Simulation summary

Within DD-PBE0 on HSE06 geometries, the Ca_Hf–W_Hf center in m-HfO₂ (charge +1, spin 1/2, about C1 symmetry, nucleus: O with 2 Hf at 2.09 to 2.22 Å and 1 Ca at 2.27 Å, with the most spin) (remark: this charge is never the stable one) is found to have a ¹⁷O hyperfine coupling (A_xx + A_yy + A_zz)/3 of -40.9 MHz, an anisotropic part b of the ¹⁷O hyperfine interaction (A∥ = a_iso + 2b) of -122 MHz, an electric quadrupole interaction constant eQV_zz/h of O-17 of -14.8 MHz and an atomic spin population (Voronoi partitioning) of 0.828 electrons.